Computed values

formula  space group  theory  remark  result
tetragonal YSc2InC  P4/mmm, #123  GGA-PBEsol  -  lowest Γ-point phonon frequency excluding acoustic modes (imaginary reported as negative) 104.0 cm-1
cubic Cu3SbS4  P-43m, #215  PET-MAD-S 1.6 (machine-learned potential)  -  lowest Γ-point phonon frequency excluding acoustic modes (imaginary reported as negative) 43.99 cm-1
C2H3P  Cmc21  vdW-DF3-opt2  -  lowest Γ-point phonon frequency excluding acoustic modes (imaginary reported as negative) 71.71 cm-1
rhombohedral Ti4Ru3  R-3, #148  PET-OMat-S (machine-learned potential)  -  lowest Γ-point phonon frequency excluding acoustic modes (imaginary reported as negative) 156.7 cm-1
hexagonal Hf4AlC3  P63/mmc, #194  PET-OMAD-S (machine-learned potential)  -  lowest Γ-point phonon frequency excluding acoustic modes (imaginary reported as negative) 33.50 cm-1
Ta4CoCu3Al4  Amm2  MACE-MPA-0 (machine-learned potential)  -  lowest Γ-point phonon frequency excluding acoustic modes (imaginary reported as negative) 75.36 cm-1
ThRhAs  F-43m  GGA-PBEsol  -  lowest Γ-point phonon frequency excluding acoustic modes (imaginary reported as negative) 117.5 cm-1; double refraction (ne − no) 0.000
Ti2CoAl  I4/mmm  EAM (force field)  doubtful: it relaxed to a cell whose proportions differ from the given one's by over 8%  lowest Γ-point phonon frequency excluding acoustic modes (imaginary reported as negative) 127.3 cm-1
monoclinic K4NiPdSe4  C2/m, #12  MACE-MPA-0 (machine-learned potential)  -  lowest Γ-point phonon frequency excluding acoustic modes (imaginary reported as negative) 53.41 cm-1
orthorhombic NbMoIr2Co4  Amm2, #38  SevenNet-0 (machine-learned potential)  -  lowest Γ-point phonon frequency excluding acoustic modes (imaginary reported as negative) 53.56 cm-1
tetragonal CaZnBiSb  I4/mmm, #139  GGA-PBEsol  -  lowest Γ-point phonon frequency excluding acoustic modes (imaginary reported as negative) 26.20 cm-1
monoclinic Ni4CuAgIn6  P2/m, #10  PET-OMat-S (machine-learned potential)  -  lowest Γ-point phonon frequency excluding acoustic modes (imaginary reported as negative) 36.61 cm-1
Ta6InBi  Pm-3  GGA-PBEsol  -  lowest Γ-point phonon frequency excluding acoustic modes (imaginary reported as negative) 66.21 cm-1
LuInC3N6  R3  MACE-MPA-0 (machine-learned potential)  -  lowest Γ-point phonon frequency excluding acoustic modes (imaginary reported as negative) 88.30 cm-1
orthorhombic ScZrNO2  Imma, #74  GGA-PBEsol  -  lowest Γ-point phonon frequency excluding acoustic modes (imaginary reported as negative) -201.2 cm-1; threshold energy for strong absorption (10 per micrometer) 2.312 eV; optical reflectance for 589 nm light 28.33 %; refractive index at a wavelength of 589 nm 3.255; extinction coefficient k at 589 nm 0.249; refractive index at a wavelength of 193 nm 2.122
monoclinic Ni5Ge  C2/m, #12  MACE-MPA-0 (machine-learned potential)  -  lowest Γ-point phonon frequency excluding acoustic modes (imaginary reported as negative) 79.37 cm-1
Fe3SnCd2  P4/mmm  GGA-PBEsol  -  lowest Γ-point phonon frequency excluding acoustic modes (imaginary reported as negative) 89.52 cm-1
trigonal Fr3HCl2  P-3m1, #164  GGA-PBEsol  -  lowest Γ-point phonon frequency excluding acoustic modes (imaginary reported as negative) 27.60 cm-1; mean high-frequency relative permittivity 2.862; zero-frequency electronic refractive index (directional average) 1.692; double refraction (ne − no) 0.000
orthorhombic Pt3FeNi4  Pmm2, #25  GGA-PBEsol  -  lowest Γ-point phonon frequency excluding acoustic modes (imaginary reported as negative) 52.20 cm-1
rhombohedral Ta3Sb2  R-3m, #166  MACE-MPA-0 (machine-learned potential)  -  lowest Γ-point phonon frequency excluding acoustic modes (imaginary reported as negative) 31.79 cm-1
hexagonal CoGaO3  P63/mmc, #194  MACE-MPA-0 (machine-learned potential)  -  lowest Γ-point phonon frequency excluding acoustic modes (imaginary reported as negative) 77.65 cm-1
trigonal PdNi2  P-3m1, #164  GGA-PBEsol  -  lowest Γ-point phonon frequency excluding acoustic modes (imaginary reported as negative) 99.51 cm-1
tetragonal MnRh2Sb  I4/mmm, #139  r²SCAN  -  lowest Γ-point phonon frequency excluding acoustic modes (imaginary reported as negative) 84.63 cm-1
orthorhombic WRu6Al5  Cmmm, #65  PET-OMat-S (machine-learned potential)  -  lowest Γ-point phonon frequency excluding acoustic modes (imaginary reported as negative) 105.8 cm-1